{"formula": "YInV₂O₈", "sg": "I-4m2, #119", "xc": "r2SCAN+D3(BJ)-ATM", "electron effective mass [m_e]": 2.03}
{"formula": "Y₆Rh₂Al₅InGe₄", "sg": "Amm2, #38", "xc": "PET-OMAD-S (machine-learned potential)", "bulk modulus [GPa]": 90}
{"formula": "Mg₂Pd₃Zn₄ (010)", "sg": "C2/m, #12", "case": "7.8 Å slab", "xc": "r2SCAN meta-GGA", "surface energy [J/m2]": 1.3}
{"formula": "KPbF₂Br (100)", "sg": "Cmcm, #63", "case": "11.9 Å slab", "xc": "HISS", "calculated smallest direct gap [eV]": 5.479}
{"formula": "Pd₂Te (001)", "sg": "I4/mmm, #139", "case": "16.5 Å slab", "xc": "vdW-DF3-opt2", "density of states within about 0.2 eV of the Fermi level [states/eV per atom]": 0.566}
{"formula": "Nb₂C (010)", "sg": "Pnma, #62", "case": "6.1 Å slab", "xc": "PET-OMAD-S (machine-learned potential)", "surface energy [J/m2]": 3.1}
{"formula": "MgPd₅Ga₂", "sg": "I4/mmm, #139", "case": "neutral Mg-on-Ga antisite, pure-element reservoirs, 32-atom supercell", "xc": "r2SCAN+SOC", "formation energy [eV]": -0.1}
{"formula": "Y₇ScO₁₂", "sg": "Pm, #6", "xc": "DFT-LDA", "remark": "doubtful: it includes the strain energy of another functional's geometry", "energy of mixing from Sc2O3 and Y2O3 in the Pnma structure [meV/atom]": 29.10}